{"formula": "As1 Ga3 Te3", "sg": "Pmn21", "xc": "r2SCAN+rVV10", "effective electron mass in the a direction [m_0]": 0.16, "electron mass parallel to the c-axis [m_0]": 0.21, "m_e*[010] [m_0]": 0.46}
{"formula": "F12 Fr4 Ga2 K1 Li1", "sg": "R-3m", "xc": "r²SCAN", "effective mass of electrons in the (001) plane [m_0]": 0.43, "electron mass parallel to the c-axis [m_0]": 0.41}
{"formula": "Hf1 O6 Ti2", "sg": "C2/m", "xc": "r²SCAN", "m_e*[010] [m_0]": 0.92, "conduction-band effective mass 28° off the bc-plane normal [m_0]": 1.2, "electron m* at 28° relative to the c axis [m_0]": 9.6}
{"formula": "CsSb2F7", "sg": "C2/c", "xc": "r²SCAN", "electron mass parallel to the c-axis [m_0]": 1.2, "m_e*[010] [m_0]": 1.3, "effective electron mass in the a direction [m_0]": 6.8}
{"formula": "F2 N2 Sn1", "sg": "Cm", "xc": "r2SCAN+rVV10", "conduction-band effective mass at 8° from [10−1] [m_0]": 1.1, "m_e*[010] [m_0]": 1.3, "conduction-band effective mass at 9° from [101] [m_0]": 2.6}
{"formula": "CsCoPO4", "sg": "P21/c", "xc": "r2SCAN+U", "m_e*[010] [m_0]": 21, "effective electron mass in the a direction [m_0]": 34}
{"formula": "Bi1 Na3 Sb2 Sr3", "sg": "P-62m", "xc": "r2SCAN+rVV10", "effective mass of electrons in the (001) plane [m_0]": 0.36, "electron mass parallel to the c-axis [m_0]": 0.12}
{"formula": "C5H2N2O6U", "sg": "C2/c", "xc": "r2SCAN+rVV10", "m_e*[010] [m_0]": 6.6, "electron mass parallel to the c-axis [m_0]": 11}
{"formula": "F6 Ir1 Li1 Na1", "sg": "P-31c", "xc": "r²SCAN", "effective mass of electrons in the (001) plane [m_0]": 13, "electron mass parallel to the c-axis [m_0]": 34}
{"formula": "C18H14F2N2Si", "sg": "P-1", "xc": "r2SCAN+rVV10", "conduction-band effective mass at 5° from [011] [m_0]": 4.9, "conduction-band effective mass at 7° from [110] [m_0]": 7.3, "conduction-band effective mass at 23° from [1−11] [m_0]": 48}
{"formula": "F8 O2 Sr1 V2", "sg": "C2/m", "xc": "r2SCAN+rVV10", "m_e*[010] [m_0]": 12, "electron effective mass m_e* at 2° from a [m_0]": 12}
{"formula": "Br2 Cl2 Ge1 K2", "sg": "I4/mmm", "xc": "r2SCAN+rVV10", "effective mass of electrons in the (001) plane [m_0]": 0.21, "electron mass parallel to the c-axis [m_0]": 6.5}